Calculated properties

We ran HSE06 on rhombohedral Be1 Cd2 Se8 Zn5 (No. 160) and found that its theoretical density is 5.206 g cm⁻³, its average nearest-neighbour interatomic distance is 2.444 angstrom, its a-axis lattice constant is 4.051 angstrom, its c lattice constant is 80.27 angstrom and its Se-site bond length averaged over the 4 nearest neighbours is 2.494 angstrom.
We ran r2SCAN on rhombohedral Cd3 Hg2 Se7 Zn2 (No. 160) and found that its theoretical density is 6.191 g cm⁻³, its average nearest-neighbour interatomic distance is 2.578 angstrom, its a-axis lattice constant is 4.244 angstrom, its c lattice constant is 73.37 angstrom and its Se-site bond length averaged over the 4 nearest neighbours is 2.608 angstrom.